Calculated properties

Sr2Cd4AlInSi2 (space group C2), at 1.5 GPa | HISS | density of states within about 0.2 eV of the Fermi level 0.183 states/eV per atom
La4Au3Zn (space group P4/mmm), at 8 GPa | WC | density of states within about 0.2 eV of the Fermi level 0.840 states/eV per atom